Task: estimate the r²SCAN result for monoclinic BeMg2S3 in Cc, No. 9 (+4.5% shear, axes [010] and [001]).
Answer: strain energy 4.578 meV/atom and shear stress σ_s 1.663 GPa

Task: estimate the PET-OMAD-S (machine-learned potential) result for monoclinic ordered AgAlS0.5Te0.5Se in C2, No. 5 (biaxially strained by +1% in the (001) plane, cell otherwise fixed).
Answer: strain energy 1.877 meV/atom and avg. in-plane stress (+ = tension) 1.205 GPa

Task: estimate the GFN1-xTB (tight binding) result for 4H-SiC (biaxially strained by +3% in the (10-10) plane, cell otherwise fixed).
Answer: strain energy 30.28 meV/atom and avg. in-plane stress (+ = tension) 13.46 GPa

Task: estimate the r²SCAN result for tetragonal SnSi2 in I-4m2, No. 119 ((001) biaxial strain, ε = +1%).
Answer: strain energy 1.980 meV/atom and avg. in-plane stress (+ = tension) 1.269 GPa

Q: What does r2SCAN+D3(BJ) give for trigonal Sn3Hf2S10 in P-3m1, No. 164 (+5.4% shear, axes [11-20] and [0001])?
A: The strain energy is 1.913 meV/atom and the shear stress σ_s is 0.490 GPa.

Q: What does r²SCAN give for cubic Ag3PS4 in P-43m, No. 215 (biaxially strained by +1.5% in the (111) plane, cell otherwise fixed)?
A: The strain energy is 3.665 meV/atom and the avg. in-plane stress (+ = tension) is 1.726 GPa.

Q: What does PBEsol give for ZnTe in F-43m (+1.6% uniaxial strain along [111], other dimensions held)?
A: The strain energy is 1.856 meV/atom and the longitudinal stress in uniaxial tension (+) or compression (−) is 1.448 GPa.

Q: What does HSE06 give for tetragonal SnCaS2 in P4/mmm, No. 123 ((001) biaxial strain, ε = -3%)?
A: The strain energy is 23.20 meV/atom and the avg. in-plane stress (+ = tension) is -5.444 GPa.